First-principles data

DFT-r2SCAN run on Ti3TaMn2, film, in (101) orientation,, ≈11-Å-thick layer with the outermost Mn substituted by Cr, indices in the ordered crystal's lattice basis finished: density of states within about 0.2 eV of the Fermi level = 0.759 states/eV per atom, spin polarisation near the Fermi level = -6.73 %, largest spin moment on one atom = 3.735 μB
DFT-HSE06 run on (010) Sc3In2Se6 surface (space group C2/m), 17.3 Å slab finished: density of states within about 0.2 eV of the Fermi level = 0.232 states/eV per atom
WC run on (100) Nb2Mo surface (space group I4/mmm), 8.0 Å slab finished: density of states within about 0.2 eV of the Fermi level = 1.060 states/eV per atom
rev-vdW-DF2+U+SOC run on (101) GdFe2B2 surface (space group I4/mmm), 13.4 Å slab finished: density of states within about 0.2 eV of the Fermi level = 0.653 states/eV per atom, largest spin moment on one atom = 6.841 μB, largest orbital moment on one atom, in size = 0.041 μB
DFT-HSE06 run on VMn3Te8 (space group R-3m), freestanding sheet, 2-layer-thick film finished: density of states within about 0.2 eV of the Fermi level = 0.284 states/eV per atom, spin polarisation near the Fermi level = 61.07 %, largest spin moment on one atom = 3.951 μB
r²SCAN+rVV10 run on MoReS4 (space group Pmmn), freestanding sheet, 2-layer-thick film finished: density of states within about 0.2 eV of the Fermi level = 0.477 states/eV per atom
DFT (LDA) run on Mg3Y3Pd2Au, film, in (10-10) orientation,, film thickness ~13 Å, plane indexed on the ordered lattice finished: density of states within about 0.2 eV of the Fermi level = 0.886 states/eV per atom
DFT-HSE06 run on Hf3NiGe2 (space group Pnma), (100) surface, 10.6 Å film finished: density of states within about 0.2 eV of the Fermi level = 0.376 states/eV per atom
DFT-PBEsol run on CoPt2Ni (space group I4/mmm) finished: density of states within about 0.2 eV of the Fermi level = 1.256 states/eV per atom, mean Fermi velocity = 3.071 10⁵ m/s, spin polarisation near the Fermi level = -50.83 %, shear modulus (Hill average) = 117.6 GPa, Young's modulus (Hill average) = 305.5 GPa, elastic constant C11 = 370.2 GPa
DFT-PBEsol run on (110) Ir3Rh2 surface (space group I4/mmm), 7.6 Å slab finished: density of states within about 0.2 eV of the Fermi level = 1.600 states/eV per atom
DFT-HSE06 run on (001) LaRuSn surface (space group C2/m), 14.9 Å slab finished: density of states within about 0.2 eV of the Fermi level = 0.237 states/eV per atom
DFT (LDA) run on (110) TiMnRhCo surface (space group F-43m), 8.4 Å slab finished: density of states within about 0.2 eV of the Fermi level = 0.733 states/eV per atom, spin polarisation near the Fermi level = -0.87 %, largest spin moment on one atom = 3.401 μB
DFT-HSE06 run on NiTeS2 (space group R-3m), (11-20) surface, 3.4 Å film finished: density of states within about 0.2 eV of the Fermi level = 0.522 states/eV per atom
DFT-PBEsol run on Ag4SbSe4 (space group C2/m) (remark: doubtful) finished: density of states within about 0.2 eV of the Fermi level = 0.291 states/eV per atom
DFT-r2SCAN run on Zr2SeTe3 (space group Pm) finished: density of states within about 0.2 eV of the Fermi level = 0.159 states/eV per atom
r²SCAN+rVV10 run on (110) Ru2Al3 surface (space group I4/mmm), 8.7 Å slab finished: density of states within about 0.2 eV of the Fermi level = 0.430 states/eV per atom